DFT results

compound & space group & case & theory & mass-weighted displacement ΔQ between charge states 0 and -1 [amu^½ Å] & peak atomic displacement for the 0/-1 charge-state pair [Å] \\
\hline
4H-SiC & P63mc & Ga on Si's site next to a vacancy of C, on the hexagonal site of Si and the quasi-cubic site of C, net spin 1 μB at charge 0 and 0 μB at charge -1, in a metastable form at charge 0 & r²SCAN & 2.08 & 0.17 \\